Formula & Symmetry & Functional & Surface energy γ [J m-2] \\
\hline
(1 3 1)-oriented V20RuSi4C7 surface & Cmm2, no. 35 & r2SCAN meta-GGA & 2.71 \\